Simulation summary

formula, symmetry, case, functional, dilatation ΔV/V [%]
α-Ga₂O₃, -, P = 1.5 GPa, PBE, -0.739
Sn4Si4C5Ge3, P3m1, at 3 GPa, rev-vdW-DF2, -3.414
Ga3Al2Sb5, R3m, at 3 GPa, PBE, -5.490
rhombohedral SnSb₂O₄, R3̄m, P = 1 GPa, PBE+D3(BJ), -1.708
rhombohedral ordered Sn₃P₀.₅As₁.₅, R3̄m, P = 2 GPa, PBEsol, -3.787
tetragonal RhNiAl₂, P4/mmm, P = 3 GPa, PBE, -1.635
rhombohedral PbIn₂ZrO₆, R32, P = 3 GPa, r²SCAN, -2.127
SnTiTe4, P-3m1, at 6 GPa, rev-vdW-DF2, -11.94
tetragonal Ti₂CoAl₃, P4mm, P = 2.5 GPa, PBEsol, -1.867
ω-Ti, -, P = 6 GPa, PBE, -4.801
hexagonal PbSnSSe, P6̄m2, P = 2 GPa, r²SCAN+rVV10, -9.821
trigonal Sr₂VSnS₆, P3̄m1, P = 4.5 GPa, PBEsol, -8.378
tetragonal ordered GeS₀.₅Se₀.₂₅Te₀.₂₅, I4̄m2, P = 4 GPa, PBE, -5.999
tetragonal NaCuB₂Te₄, I422, P = 8 GPa, PBEsol, -12.63
rhombohedral ordered Cd₀.₅Zn₀.₅Te, R3m, P = 0.5 GPa, PBE, -1.258
trigonal Pb₂SnSe₃, P3̄m1, P = 2 GPa, PBE, -3.831
trigonal ordered Cd₀.₅Zn₀.₅O, P3m1, P = 5 GPa, PBEsol, -3.893
ScAuGe, P63mc, at 10 GPa, r²SCAN, -7.333
tetragonal MgSn₃O₄, P4mm, P = 0.5 GPa, rev-vdW-DF2, -2.486
hexagonal ZrWO₂, P6̄, P = 4 GPa, PBE, -1.788
orthorhombic ordered Ba₀.₅Sr₀.₅HfO₃, Imm2, P = 10 GPa, r²SCAN, -5.263
hexagonal ordered Ni₂Ge₀.₅Sn₀.₅, P6̄m2, P = 5 GPa, r²SCAN, -2.611
SrCaTi2O6, I-42m, at 6 GPa, PBEsol, -3.041
KMgYN2, P-4m2, at 1 GPa, PBEsol, -2.550
tetragonal Sm₂TiAlO₆, P4/mmm, P = 4.5 GPa, PBE, -2.345
scheelite-type KTcO₄, -, P = 6 GPa, PBE, -17.20
dolomite-type CaB₂SnO₆, -, P = 12 GPa, PBEsol, -8.049
tetragonal ordered Rb₀.₅Li₀.₅Au, P4/mmm, P = 8 GPa, PBEsol, -15.90
tetragonal RuCo₂Ni₂Si₁₀, I4mm, P = 12 GPa, PBEsol, -5.652
trigonal Mn₂Sb₂O₅, P3̄m1, P = 3 GPa, rev-vdW-DF2, -3.911
Mg2Zn3O5, I-4m2, at 6 GPa, PBE, -4.344
rhombohedral ordered Zr₀.₅Ti₀.₅O₂, R3̄m, P = 3 GPa, PBEsol, -1.121